Computed values

HfSi4Ti3 (Pmmm, No. 47), [100] axis strained uniaxially by -2%
functional: r²SCAN
maximum distance from Si to its first-shell neighbors: 2.943 angstrom
mean lateral strain ε_lat: 0.727 %

V5Si (Cmmm), +2% biaxial strain in the (001) plane
functional: r²SCAN
maximum distance from Si to its first-shell neighbors: 3.060 angstrom
perpendicular strain ε⊥ along the (001) normal: -2.087 %

OSiSr3 (Imma, No. 74), +0.5% isotropic strain within the (100) plane
functional: HSE06
maximum distance from Si to its first-shell neighbors: 4.008 angstrom
perpendicular strain ε⊥ along the (100) normal: -0.221 %

Ge2Si2C (Imm2), -1.2% biaxial strain in the (100) plane
functional: r²SCAN
maximum distance from Si to its first-shell neighbors: 2.328 angstrom
perpendicular strain ε⊥ along the (100) normal: 0.777 %

In2Si2O7 (C2/m), +2% uniaxial strain along [001]
functional: PBEsol
maximum distance from Si to its first-shell neighbors: 1.649 angstrom
mean lateral strain ε_lat: -0.686 %

P2SiZn (Pna21, No. 33), [100] axis strained uniaxially by +1.5%
functional: HSE06
maximum distance from Si to its first-shell neighbors: 2.266 angstrom
mean lateral strain ε_lat: -0.331 %

CSi2Ti2V2 (Cm, No. 8), 3 GPa
functional: r²SCAN
maximum distance from Si to its first-shell neighbors: 3.092 angstrom
ΔV/V0: -1.964 %

Ge3Si2Sn3 (Cm, No. 8), +1.5% isotropic strain within the (001) plane
functional: HSE06
maximum distance from Si to its first-shell neighbors: 2.641 angstrom
perpendicular strain ε⊥ along the (001) normal: -1.181 %